optB86b-vdW gives a bilayer of α-In2Se3-type In2S3 (fourfold side up) on α-In2Se3-type In2S3 (fourfold side down) in AbBcA BcAaB stacking (sites lettered from the bottom, anions in capitals) (remark: not checked against measurements) a rigid-layer shear (C) mode frequency of 16.4 cm^-1 and a layer-breathing phonon frequency with the layers treated as rigid of 24.6 cm^-1.
rev-vdW-DF2 predicts that Al/Sc-terminated Al3Sc(111) with one Al atom 4.9 Å below the surface replaced by Si has a Si z-coordinate relative to the top atoms of the clean slab (positive towards vacuum) of -4.95 angstrom, an off-centre displacement of the silicon atom of 0.03 angstrom, a r(Si–nearest Sc) of 2.79 angstrom, a r(Si–nearest Al) of 2.90 angstrom, an atoms-in-molecules (AIM) charge of silicon of -1.39 e and a maximum host-atom displacement of 0.11 angstrom.
PBEsol ΔSCF on r²SCAN+rVV10 geometries gives a Cl atom (in Cl3Si; bonded to Si, and to Ti of the surface; one of 2 alike) of reacted SiCl4 (split into Cl3Si (on Ti) and Cl (on Ti)) on clean TiN(100) (coverage = 0.86/nm2) (remark: not checked against measurements; other products may be lower) a chemical shift of the chlorine 2p3/2 binding energy relative to chlorine bonded to silicon in SiCl4 vapour, corrected by adding the work function of the adsorbate-free surface of -4.11 eV.
HSE06 on r²SCAN geometries gives an In atom (bonded to 5 O; to 6 O without the defect; 2.66 Å from the defect) at interstitial H (charge +1; as a hydroxyl; nearest metals In at 2.5 Å, In at 2.7 Å, In at 2.7 Å, Zn at 2.8 Å and Zn at 3.0 Å) in amorphous mixed oxide of indium, gallium and zinc in the atomic proportions 5:1:6 (remark: such values missed their lab check, which had only other elements; a learned potential made the glass) a C_Q(¹¹⁵In) of 339 MHz.